Simulation summary

TPSS gives AuCuSn2 (P-3m1) a density of states within about 0.2 eV of the Fermi level of 0.319 states/eV per atom and a mean Fermi velocity of 11.52 10⁵ m/s. rev-vdW-DF2 predicts that LaNiGa2 (Cmmm, no. 65) (at 9 GPa) has a density of states within about 0.2 eV of the Fermi level of 0.683 states/eV per atom. revPBE+SOC predicts that Ni3Cu3Sn2 (Pm, no. 6) (-3% uniaxial strain along [100], other dimensions held) has a density of states within about 0.2 eV of the Fermi level of 0.477 states/eV per atom. PBE predicts that B2 PdCu (Pm-3m) (remark: doubtful) has a density of states within about 0.2 eV of the Fermi level of 0.676 states/eV per atom. rev-vdW-DF2 gives Pt3IrGeSi3 (Pm, no. 6) (at 16 GPa) a density of states within about 0.2 eV of the Fermi level of 0.213 states/eV per atom. PBE predicts that V2Ag4GaSi (R-3m, no. 166) (on the lattice of Mn2Ag4GaSi) has a density of states within about 0.2 eV of the Fermi level of 0.929 states/eV per atom, a spin polarisation near the Fermi level of 64.81 % and a largest spin moment on one atom of 2.123 μB. PBEsol gives Ni2PtCuAl2 (P-4m2) a density of states within about 0.2 eV of the Fermi level of 0.615 states/eV per atom. revTPSS predicts that Ti3Co3GeSi2 (P-6, no. 174) (+2.4% uniaxial strain along [1-100], other dimensions held) has a density of states within about 0.2 eV of the Fermi level of 0.779 states/eV per atom.